Calculated properties

r²SCAN gives CdLaAuGa (space group F-43m) a DOS within ~0.2 eV of EF of 0.383 states/eV per atom.

r²SCAN gives TiZr2V (space group F-43m) (remark: doubtful) a DOS within ~0.2 eV of EF of 0.779 states/eV per atom, an average band velocity magnitude at EF of 3.276 10⁵ m/s, a spin polarization ratio near the Fermi energy of -43.27 %, a maximum site-projected spin moment of 2.717 μB, a Drude plasma energy ħω_p averaged over directions of 3.584 eV and a ⟨ρλ⟩ (orientational average) of 15.14 10⁻¹⁶ Ω m².

HSE06 gives VMnAl (space group I4mm) a DOS within ~0.2 eV of EF of 0.614 states/eV per atom, an average band velocity magnitude at EF of 3.877 10⁵ m/s, a Hill-averaged shear modulus GH of 126.4 GPa, a Hill Young's modulus EH of 311.8 GPa, a C11 of 373.9 GPa and a C12 of 123.6 GPa.

OFR2 gives Ca2CuAuN (space group P4/mmm) a DOS within ~0.2 eV of EF of 0.442 states/eV per atom.

HSE06 gives RhPt2Zn4 (space group I4/mmm) (remark: doubtful) a DOS within ~0.2 eV of EF of 0.268 states/eV per atom.

GGA-PBEsol predicts that SnGe2C (space group R3m) (+1% biaxial strain in the (0001) plane) has a DOS within ~0.2 eV of EF of 0.071 states/eV per atom, an energy difference ΔE with respect to the unstrained lattice of 2.447 meV per atom and a mean in-plane stress σ∥ (positive = tensile) of 2.021 GPa.

HSE06 predicts that AgIn2Sn (space group Cm) (remark: doubtful) has a DOS within ~0.2 eV of EF of 0.423 states/eV per atom.

WC predicts that RhCuAl2 (space group Pmmm) (in the AgCuAl2 lattice) has a DOS within ~0.2 eV of EF of 0.344 states/eV per atom and an average band velocity magnitude at EF of 7.590 10⁵ m/s.